First-principles data

| Crystal | Symmetry | System | Method | Remark | Result |
|---|---|---|---|---|---|
| H2S adsorbed on bare β-Mo2N(001) | - | coverage 0.69 per nm², intact | vdW-DF2 | the surface is metastable, as it has a lower form; at best metastable, as a reacted form is lower in r2SCAN+rVV10; a bond of the surface opens | minimum S-Mo distance between adsorbate S and surface Mo 2.60 Å |
| one K atom on suspended single-layer 1T-TiS2 with a closest-spaced pair of V_S, one per face | - | - | RPBE on r²SCAN+rVV10 geometries | the same calculation in r2SCAN+rVV10 missed its lab check; the empty opening is metastable | ETS (through-sheet penetration, free atom = 0) -0.04 eV; ETS for penetration vs. adatom on the pristine sheet 2.85 eV |
| gas-phase reaction Co(acac)(C2H4)2 + H2 → CoH(C2H4)2 + Hacac | - | acac: acetylacetonato | transition-state theory on PBE0-D3(BJ) | not checked against measurements; the saddle lies below the separated products; a ground state's spin is unsure; oxidative addition wasn't searched | log10 of the rate per molecule in s⁻¹ at a co-reactant partial pressure of 100 Pa and 200 °C -7.0; log10 of the rate per molecule in s⁻¹ at a co-reactant partial pressure of 100 Pa and 300 °C -5.1; log10 of the rate per molecule in s⁻¹ at a co-reactant partial pressure of 100 Pa and 400 °C -3.7 |
| migration of the H atom deeper into tetragonal MoSi2 at its Si-terminated (112) surface | - | from the most stable adsorbed state of H to its most stable absorbed state at depth ≤ 2.15 Å, at 1.2 atoms/nm², tunneling ignored | RPBE + harmonic transition-state theory on rescaled rev-vdW-DF2 geometries and vibrations | not checked against measurements | log₁₀(k/s⁻¹) at 200 °C -5.8; log₁₀(k/s⁻¹) at 300 °C -2.5; log₁₀(k/s⁻¹) at 400 °C -0.1 |
| low-density amorphous InGaZnO4 (4.75 g/cm³) | - | O atom (bonded to 2 Ga and 1 Zn; 3.53 Å from the defect) at an O vacancy (charge +2; the missing O was bonded to 1 In and 2 Ga; nearest metals In at 2.0 Å, Ga at 2.7 Å, Ga at 3.0 Å, Ga at 3.2 Å and Ga at 3.7 Å) | DFT-r2SCAN | not checked against measurements; a learned potential made the glass; includes a lasting rearrangement of the glass; without the cell's charged background, about 0.2 eV higher per unit of positive charge; with the core hole its sign may differ | O 1s BE shift (initial state only) vs. mean O BE of the defect-free film 0.45 eV; initial-state O 1s core-level binding energy shift relative to the same atom in the defect-free structure 0.03 eV |
| α-cristobalite SiO2(101) surface with 4.9 single silanol groups per nm² | - | F atom (bonded to Si of the surface) of reacted F2 (split into F (on Si) and FHO (with OH from the slab, with no bond to the surface)), at a coverage of 0.61/nm² | HSE06 ΔSCF on r²SCAN+rVV10 geometries | not checked against measurements; other products may be lower | F 1s BE shift (reference: F attached to F in F2 vapor) -4.34 eV |
| tetragonal GeO2 | - | Al atom occupying a Ge lattice site (Al_Ge), charge state -1 | DFT-r2SCAN | - | on-site IFC of Al (softest axis) 15.5 eV/Å²; middle eigenvalue of the on-site force-constant matrix of Al 18.1 eV/Å²; largest eigenvalue of the on-site force-constant matrix of Al 27.1 eV/Å² |
| Si | Fd-3m, #227 | (111) cleavage with Cu occupying interstitial sites on the fracture plane, Γ_Cu = 1.95 nm⁻² (1 per 4 primitive 2D cells), cell charge q = 0, cleaved between atomic planes spaced by 2.36 Å | DFT-r2SCAN | - | largest site magnetic moment with the two halves pulled rigidly apart by 1.4 Å 0.06 μB; largest site magnetic moment with the two halves pulled rigidly apart by 2.2 Å 0.24 μB; maximum local magnetic moment at large rigid separation 0.26 μB |
| S_Si substitutional defect at the coherent heterointerface of C54 TiSi2(001) and α-quartz SiO2(0001) (O-terminated) | - | area per solute 0.59 nm², commensurate at 1:1 surface cells, twist angle of 0.1°, in-plane strains of -2.9% and -3.4% in SiO2, lattice axes labelled a < b < c | DFT-r2SCAN | not checked against measurements; an idealized interface, with no sites tried inside the SiO2 | energy of the solute at its most stable segregation site minus that on a substitutional site in bulk TiSi2 -0.85 eV |
| the reaction CHCHC* → CCHC* + H* on Rh(111) | - | - | harmonic transition-state theory on optB88-vdW//rev-vdW-DF2 | the same calculation in rev-vdW-DF2 missed its lab check on barriers | log10 of the rate constant of the forward reaction in s⁻¹ at 200 °C 5.5; log10 of the rate constant of the forward reaction in s⁻¹ at 300 °C 6.8; log10 of the rate constant of the forward reaction in s⁻¹ at 400 °C 7.8; log10(k_rev/s⁻¹) at 300 °C, per site at unit coverages 8.6 |
| gas-phase dissociative electron attachment e⁻ + SiF3(OiPr) → SiF2(OiPr)⁻ + F | - | - | B2GP-PLYP-D3(BJ)//ωB97X-D3(BJ) | not checked against measurements | thermodynamic threshold energy at 0 K 5.03 eV |
| amorphous form of In2O3 | - | O atom (bonded to 3 In at 2.12 to 2.17 Å), pristine, quenched model 3 | HSE06 on r²SCAN geometries | such values missed their lab check; a learned potential made the glass | ¹⁷O quadrupole coupling constant (C_Q) 4.32 MHz |
| bare β-Si3N4(0001) | - | etch step CF4(g) → CF2 (on 1 N) + 2 F (each on 1 Si) (CF4 breaking its C-F bond), 1.50 nm² cell | r²SCAN+rVV10 | the surface is metastable, as it has a lower form | ΔE_ZPE for the barrier measured from the adsorbed state -0.06 eV; ZPE(TS) − ZPE(separated reactants) -0.03 eV; ZPVE correction to the adsorption energy before reaction 0.03 eV; ΔZPE of reaction (separated reactants → product) 0.04 eV |
| hydroxylated alpha-phase Al2O3 (0001) with 15.3 × 10¹⁴ bridging OH groups per cm² | - | surface O atom (bonded to 2 Al, and to Si of the adsorbate; 0.1 Å above the adsorbate-free surface's top heavy atom) beside the adsorbed product of the step O-H* + SiH2I2 → O-SiH2I* + HI, at a coverage of 0.73/nm² | r²SCAN ΔSCF on r²SCAN+rVV10 geometries | its lab check passed, but had no case like this; the product may have lower forms | O 1s binding energy (referenced to the vacuum level of the adsorbate-free surface, calibrated to one measured line) 535.34 eV; EB(O 1s) − EB(substrate O 1s) 1.10 eV; O 1s initial-state shift vs. the substrate line 0.86 eV; screening component of the substrate-referenced oxygen 1s binding-energy shift 0.24 eV |
| fluorinated (001)-oriented m-HfO2 slab with 7.6 bridge-bonded F atoms per nm² | - | surface Hf atom (bonded to 4 O and 2 F, and to Cl of the adsorbate; 1.1 Å below the adsorbate-free surface's top heavy atom) beside intact adsorbed HfCl4, at a coverage of 0.95/nm² | PBEsol ΔSCF on r²SCAN+rVV10 geometries | its lab check passed, but had no case like this; one of several forms of this termination; the surface is metastable, as it has a lower form; its calibration, in a metal, may not carry over; less sure for a transition metal in a compound | Hf 4f7/2 binding energy (referenced to the vacuum level of the adsorbate-free surface, calibrated to one measured line) 22.57 eV |
| non-crystalline In–Ga–Zn oxide with [In]:[Ga]:[Zn] = 3:1:2 | - | O atom (neighbours Ga at 1.84 Å (which has 5 O), Zn at 1.93 Å (4 O), In at 2.12 Å (6 O); 2.38 Å from the defect) at interstitial H (charge 0; as H on metal; nearest metals Zn at 1.7 Å, Zn at 1.9 Å, In at 2.7 Å, Ga at 3.1 Å and In at 3.3 Å) | DFT-r2SCAN | a learned potential made the glass; the structure isn't a minimum in HSE06; this form is never the stable one in HSE06 | site-projected s spin magnetisation (PAW sphere) 0.003 electrons; p spin population ρp inside the atom's PAW sphere 0.095 electrons |
| substoichiometric polar Pca2_1 ZrO2 with uncompensated oxygen vacancies occupying 6.25% of the O sublattice | - | no applied stress or strain, modeled with a Zr32O60 cell | DFT (LDA) | not checked against measurements | mean static dielectric constant at fixed strain 24.7; average ion-clamped dielectric constant ε∞ 6.80; static dielectric tensor component ε11 at fixed strain, with 1 along the long axis a 22.3; clamped static relative permittivity along b 26.3; ε33^S (static, polar axis c) 25.4 |
| water-solvated [WO(OH)3(H2O)2] complex | - | distorted octahedral, S = 1/2 | B3LYP-D4/C-PCM with no outer waters | - | tungsten–oxo bond distance 1.729 Å; min. bond length (W-OH) 1.953 Å; W–OH bond length (max) 1.991 Å; r_min(W–O_water) 2.185 Å; longest W–O(H2O) bond 2.422 Å |
| Ti | P6_3/mmc, #194 | F_i diffusion, rate-limiting transition state for 3D diffusion, F adjacent to 4 Ti | DFT-r2SCAN | - | Bader charge on F -0.89 e; F Bader volume 9.7 Å^3 |
| H-transfer step from adsorbed CH3CH2CH2 to the Ru(10-11) surface, CH3CH2CH2* → CH3CH2CH* + H* | - | - | harmonic transition-state theory on RPBE//rev-vdW-DF2 | - | log10 of the rate constant of the forward reaction in s⁻¹ at 200 °C 10.2; log10 of the rate constant of the forward reaction in s⁻¹ at 300 °C 10.7; log10 of the rate constant of the forward reaction in s⁻¹ at 400 °C 11.2; log10(k_rev/s⁻¹) at 300 °C, per site at unit coverages 4.5 |
| unsupported 6-cation-layer ZrO2 (001) slab cleaved from the monoclinic P21/c phase | - | clean film held at +3% biaxial lattice strain | r²SCAN+rVV10 | not checked against measurements; the k-mesh can miss a band edge | E_vac − E_VBM averaged over both surfaces 7.13 eV; depth of the conduction band minimum below the vacuum level, averaged over both faces 3.14 eV; calculated bandgap energy (counting any surface states) 3.99 eV |
| NH2/OH/NH-terminated amorphous Si2N2O (1.7, 3.4 and 3.4 groups/nm², respectively) | - | reaction O-H* + Si2H6 → O-SiH3* + SiH4, 1.18 nm² surface unit cell | r²SCAN+rVV10 | its edge-sharing tetrahedra may be unusually reactive; one patch of a glass that a learned potential made; the slab has a lower form | Si-O distance of the bond formed in the reaction, in the product geometry 1.63 Å |
| the gas-phase dissociative ionization e⁻ + OsF5 → OsF4⁺ + F + 2 e⁻ | - | - | B2GP-PLYP-D3(BJ)//ωB97X-D3(BJ) | not checked against measurements; a ground state's spin is unsure | thermodynamic threshold energy at 0 K 14.27 eV |
| the reaction MoHOCl3* + H* → MoOCl3* + H2* on Mo(110) | - | - | r²SCAN+rVV10//rev-vdW-DF2 | this method puts whole depositions too far uphill | energy of reaction with all species adsorbed separately 0.52 eV |
| 4H-SiC | - | Ni interstitial (Ni_i), N↑ − N↓ equivalent to 2 μB at q = +2 and 1 μB at q = +1, higher-lying local minimum at q = +1 | DFT-r2SCAN | - | mass-weighted lattice relaxation ΔQ between the +2 and +1 charge states 2.95 amu^½ Å; largest atomic displacement between the +2 and +1 charge states 0.35 Å |
| XeF2 adsorbed on a free monolayer of MoS2, with one top S in 16 missing | - | coverage 0.72 per nm², reacted: split into Xe (unbound), F (on S) and F (on Mo), 2 Xe-F bonds opened | r²SCAN+rVV10 | not checked against measurements; other products may be lower | reactive adsorption energy from the gas (negative if exothermic) -3.56 eV |
| amorphous Mo80O20 | - | melt-quenched, atoms at rest | LDA + Kubo-Greenwood on PBEsol geometries | the same calculation in r2SCAN missed its lab check on glasses; a learned potential made the glass | ρ(T → 0) 134 micro-ohm cm |
| Ti-alloyed polar Pca2₁ HfO2 with Ti on 6.25% of cation sites | - | (001)-oriented film at +2% biaxial strain, single Hf30Ti2O64 special quasirandom structure | r²SCAN+rVV10 | - | effective coordination number (ECN) of Ti 5.4; mean bond length of titanium atoms 1.986 Å; effective coordination number (ECN) of Hf 6.6; mean bond length of hafnium atoms 2.137 Å; effective coordination number (ECN) of O 3.3; mean bond length of oxygen atoms 2.126 Å |
| O-transfer step from adsorbed CH3CO to the Ir(111) surface, CH3CO* → CH3C* + O* | - | - | harmonic transition-state theory on optB88-vdW//rev-vdW-DF2 | the same calculation in rev-vdW-DF2 missed its lab check on barriers | log10 of the rate constant of the forward reaction in s⁻¹ at 200 °C -3.2; log10 of the rate constant of the forward reaction in s⁻¹ at 300 °C -0.4; log10 of the rate constant of the forward reaction in s⁻¹ at 400 °C 1.5; log10(k_rev/s⁻¹) at 300 °C, per site at unit coverages -1.2 |
| clean (100)-oriented TiN surface | - | reaction [C5H9O2]* + MoO2Cl2 → Cl* + [C5H9O2]MoO2Cl* at a full inhibitor layer of pivalic acid (bound by tBuCOOH → C5H9O2* + ½ H2; 3.9 per nm²), 1.78 nm² surface unit cell | rev-vdW-DF2//r²SCAN+rVV10 | not checked against measurements; from a constrained structure, not a true saddle; its electronic state is in doubt; the reference layer relaxed to a lower form | transition-state level, with the zero of energy at the separated reactants 3.13 eV |
| F⁻ attack on a Ge(SiH3)(OH)2-SiH3 cluster representing SiGe with Ge–Si bond rupture in aqueous medium | - | no further explicit waters, etchant at 1 mol/L, associative path | ωB97M-V/SMD//B3LYP-D4 | this method missed its lab check; with so few waters the separated reactants lie too high, so the etchant seems too reactive | ΔG of the product complex vs. separated reactants (25 °C) -34.4 kJ/mol |
| amorphous InZnO_x (In/Zn = 1/2) | - | Zn atom (bonded to 4 O at 1.95 to 1.99 Å), pristine, quenched model 2 | r²SCAN with semicore states | such values missed their lab check; a learned potential made the glass | ⁶⁷Zn C_Q 9.9 MHz |